| Formula | Space group | System | Method | Remark | Result |
|---|---|---|---|---|---|
| Ta4N4SeS3 | I4mm, no. 107 | neutral Va_N defect, 24-atom host supercell, chemical potentials taken from the elemental phases | DFT-PBEsol | - | defect formation energy 1.25 eV |
| Hf2SnS6 | - | neutral Sn_S defect (next to 2 Hf and 1 Sn) in a sheet, 27 atoms/cell | DFT (r2SCAN) | doubtful: the k-points may have missed a band edge, or a crossing of bands | calculated highest occupied to lowest unoccupied eigenvalue gap 0.000 eV |
| VS2 | - | neutral Va_V defect in a sheet, 36 atoms/cell | DFT-PBEsol | - | vacuum work function 5.62 eV |
| Al3InN4 | Pm-3m, no. 221 | neutral O_i defect, 32 atoms/cell | DFT (LDA) | - | maximum change in position of a host atom 0.678 angstrom |
| HfTiSnSiO8 | I-4m2, no. 119 | - | PBE+U | - | mean atomic volume 11.8 Å³/atom |
| InGaAlAs3 | - | (10-10) slab, approximately 7 Å thick, indexed in the ordered unit cell, with Sb on the outermost As sites | DFT (r2SCAN) | - | electron affinity (EA) 3.77 eV |
| Ba2PdO3 | Immm, no. 71 | (010)-oriented surface, thickness t = 6.2 Å | DFT-PBE | - | surface formation energy 0.86 J m⁻² |
| cubic AlF3 | - | Ti_Al defect, 1 out of 8 | PET-OMat-S (machine-learned potential) | - | ΔE_sub 1.32 eV |
| rock-salt TiN | Fm-3m, no. 225 | (001)-oriented surface, thickness t = 19.1 Å | PET-OMAD-S (machine-learned potential) | - | surface formation energy 1.37 J m⁻² |
| cubic Na2S | - | neutral S_i defect, 48 atoms/cell | hybrid DFT (HSE06) | - | calculated widest DOS gap near the Fermi level EF 3.125 eV; calculated highest occupied to lowest unoccupied eigenvalue gap 3.125 eV |
| Sb2Se2Te | R3m, no. 160 | 2D slab, 1 monolayer | PBE+D3(BJ) | - | calculated band gap 0.76 eV |
| Fe2CoPd | P4/mmm, no. 123 | (110)-oriented surface, thickness t = 7.8 Å | DFT-PBE | - | vacuum work function 4.63 eV |
| AgBiAsI | R3m | (11-20) surface, 12.5 Å film | PBE+D3(BJ) | doubtful: the cells may differ in a second way, such as a distortion that only some of them made, so their differences needn't come from the stated change | ionization potential 4.93 eV |
| CdSnSb2 | I-42d | Al substituting for Cd, under +0.75% of biaxial strain in the (001) plane, 1 in 8 | DFT (r2SCAN) | doubtful: it includes the strain energy of another functional's geometry | ΔE_sub 0.15 eV |
| orthorhombic perovskite SrHfO3 | Pnma, no. 62 | (100)-oriented surface, thickness t = 8.7 Å | vdW-DF-C09 | - | ionization potential 5.60 eV |
| HfVSe4 | P21/c | - | DFT-PBEsol | - | mean density of states in a window of roughly ±0.4 eV centred on EF 0.471 states/eV per atom; spin polarisation in the vicinity of the Fermi level 66.32 %; largest local spin magnetic moment μ_spin 1.161 μ_B |